- Ba₂HgAsSb (P2₁/m, No. 11): r2SCAN+SOC computed band gap 0.4 eV
- Y₂Sc₃GaN₆ (1 0 0) (C2/m, No. 12), d_slab = 13.7 Å: GGA-PBEsol valence band maximum below the vacuum level 3.0 eV
- Ta4W3Mo4 (C2/m), (100) surface, 14.3 Å film: r²SCAN surface formation energy 3.4 J/m2
- Hf₃C₂O (1 0 0) (C2/m, No. 12), d_slab = 4.9 Å: r²SCAN average nearest-neighbour interatomic distance 2.150 angstrom, extent of the slab's atomic coordinates along the surface normal 3.203 angstrom, minimum atomic pair distance r_min 2.073 angstrom
- Nb₅Bi (1 0 0) (Cmmm, No. 65), d_slab = 6.9 Å: r2SCAN+SOC vacuum work function 4.4 eV
- RbMgBO₃ (P2₁3, No. 198): EV93 onset of the high-absorption region (α ≥ 10/μm) 6.745 eV, R at 589 nm 5.561 %, optical constant n at 589 nm 1.617, extinction coefficient k at 589 nm 0.000, optical constant n at 193 nm 1.915, extinction coefficient k at 193 nm 0.103
- FeCoGe₄ (Cmmm, No. 65): optB88-vdW density of electronic states g(E) within roughly 0.4 eV on either side of the Fermi level 0.468 states/eV per atom, spin polarisation near the Fermi level 15.27 %, highest spin moment of any atom 0.402 Bohr magnetons
- Sr₂CaPd₄In₃ (P4̄m2, No. 115), neutral V_Pd defect (site 2 of 3), simulation box of 30 atoms: r²SCAN density of electronic states g(E) within roughly 0.4 eV on either side of the Fermi level 0.525 states/eV per atom
- NbFeIr₂ (P4/mmm, No. 123), Ti_Nb defect, 1 of 8 replaced: r²SCAN density of electronic states g(E) within roughly 0.4 eV on either side of the Fermi level 0.691 states/eV per atom, spin polarisation near the Fermi level -8.34 %, total magnetization of the cell 15.3 Bohr magnetons, highest spin moment of any atom 2.404 Bohr magnetons
- Hf5TeSe7 (Cm): r²SCAN atomic volume 24 Å3/atom
- HfIrRhSn (I4̄m2, No. 119), Fe_Ir defect, x_Fe = 20%: optB88-vdW (remark: doubtful: the average over energy may be far from the value at the Fermi level itself, and can even change the other way) density of electronic states g(E) within roughly 0.4 eV on either side of the Fermi level 0.400 states/eV per atom
- CsClF6 (R-3): r²SCAN a 7.785 angstrom, unit-cell parameter c 7.880 angstrom, density 3.401 g/cm3, average nearest-neighbour interatomic distance 1.964 angstrom, minimum atomic pair distance r_min 1.797 angstrom
- LaPdGa₅ (P4/mmm, No. 123): SOGGA density of electronic states g(E) within roughly 0.4 eV on either side of the Fermi level 0.421 states/eV per atom
- Pb₂Sn₂S₃Se (P4mm, No. 99), neutral Se_S defect (site 1 of 3), relative to the pure elements, supercell of 32 atoms: DFT-LDA formation energy E_f 0.1 eV
- InSiTe₃ (P3̄1m, No. 162), free-standing 2D crystal, 1L nanosheet: evGW0@r2SCAN computed band gap 2.1 eV
- PoHgSe₂ (C2/m, No. 12), free-standing 2D crystal, 1L nanosheet: revTPSS (remark: doubtful: it includes the strain energy of another functional's geometry) formation energy from the elements -0.1 eV atom⁻¹
- Cd₄SSe₂Te (Amm2, No. 38): GGA-PBEsol atomic volume 29 Å3/atom
- Li₂IrI₃Br₃ (P1, No. 1): MACE-MPA-0 (machine-learned potential) (remark: doubtful: it includes the strain energy of another functional's geometry) formation energy from the elements -0.8 eV atom⁻¹
- SiN₂ (0 0 1) (Pa3̄, No. 205), d_slab = 11.1 Å: r²SCAN computed band gap 3.9 eV
- Rh6Bi3Te8Se (P1), far pair: r²SCAN a 9.635 angstrom, b-axis length 9.631 angstrom, unit-cell parameter c 9.658 angstrom, shortest Se–Se distance 5.721 angstrom
- MgZr₂Pt₂ (P4/mbm, No. 127), neutral V_Zr defect, relative to the pure elements, supercell of 30 atoms: r2SCAN+SOC (remark: doubtful: it includes the strain energy of another functional's geometry) formation energy E_f 3.7 eV
- Hf₂CrN₃ (0 0 1) (I4/mmm, No. 139), d_slab = 19.7 Å: MS-B86bl (remark: doubtful: it includes the strain energy of another functional's geometry) surface formation energy 0.9 J/m2
- CaHgBr₂ (R3̄m, No. 166): PET-OMat-S (machine-learned potential) (remark: doubtful: it relaxed to a cell whose proportions differ from the given one's by over 8%) Voigt–Reuss–Hill shear modulus 2.77 GPa, polycrystalline Young's modulus (Hill) 6.98 GPa, elastic stiffness constant C11 20.39 GPa, elastic stiffness constant C12 4.68 GPa, elastic stiffness constant C13 1.16 GPa, elastic stiffness constant C33 3.55 GPa
- SnSi (P2₁, No. 4): r2SCAN+rVV10 (remark: doubtful: it includes the strain energy of another functional's geometry) formation energy from the elements 0.2 eV atom⁻¹